SnAg2MgTe3Se (space group #8)
functional: GGA-PBEsol
remark: doubtful: the gap is so narrow that the bands may be crossed or inverted
computed VBM–CBM gap: 0.04 eV

SrZn2InGa (space group Imm2)
functional: MS-PBEl
remark: doubtful: it includes the strain energy of another functional's geometry
ΔE_f: -0.34 eV/atom

CaLaCo4Ge4 (space group P4/mmm), (101) surface, 14.8 Å film
functional: r²SCAN-L
N(E) within ~0.2 eV of E_F: 0.604 states/eV per atom

Bi2AgPt (space group #164)
functional: PET-OMAD-S (machine-learned potential)
elastic stiffness c44: 26.26 GPa
ν_H: 0.363
polycrystalline longitudinal sound velocity: 2.972 km s⁻¹
aggregate shear-wave velocity V_S: 1.379 km s⁻¹
Debye temperature derived from elastic moduli: 160.8 K

NbRuO4 (space group #113), (100) slab, 4.8 Å slab
functional: SG4
surface formation energy: 1.41 J m-2

Ta2W2S7Se (space group Cm)
functional: HISS
remark: doubtful
computed VBM–CBM gap: 0.21 eV

Nb3CN2 (space group #189), (10-10) slab, 13.3 Å slab
functional: r²SCAN
surface formation energy: 2.83 J m-2

AlHf4P (space group #97), (100) slab, 6.5 Å slab
functional: HSE
WF: 3.06 eV

In2PAs (space group #31), (100) slab, 10.6 Å slab
functional: MGGAC
ionization potential: 5.64 eV

ZrSeTe (space group #11), 2D slab, 1L
functional: HSE06+D3(BJ)
E_vac − E_CBM: 4.89 eV

MoSrF6 (space group #148), In-on-Mo substitution, 1 out of 4
functional: r²SCAN
remark: doubtful: the cells may differ in a second way, such as a distortion that only some of them made, so their differences needn't come from the stated change
N(E) within ~0.4 eV of E_F: 0.250 states/eV per atom

Al6P5Sb (space group #156), Se-on-P substitution (site 5 of 5), 1 out of 15
functional: r²SCAN
a: 3.955 Å
length of lattice vector c: 19.42 Å
mean dopant–neighbour distance over the 4 closest atoms: 2.543 Å
ΔV/V (per-atom volumes): 0.469 %

ZnHgTe2 (space group #1), neutral Te-site vacancy (site 2 of 6), 24-atom supercell, referenced to the pure elements
functional: MACE-MPA-0 (machine-learned potential)
defect formation enthalpy ΔH_f: 1.26 eV

CaPd6Bi (space group P4/mmm), Eu substituting for Ca, 1 in 4
functional: HSEsol
N(E) within ~0.4 eV of E_F: 0.343 states/eV per atom
spin polarization near the Fermi level: 22.37 %
total spin magnetic moment of the cell: 6.851 Bohr magnetons
largest on-site spin moment: 6.774 Bohr magnetons

AlInAu2Pd2Ti2 (space group #115), neutral antisite Au on the Ti sublattice (8-fold site), 32 atoms/cell
functional: r²SCAN+SOC
remark: doubtful: the average over energy may be far from the value at the Fermi level itself, and can even change the other way
N(E) within ~0.4 eV of E_F: 0.530 states/eV per atom

CuCdAlS3 (space group Cm), (010) surface, 3.8 Å film
functional: BEEF-vdW
ionization potential: 5.59 eV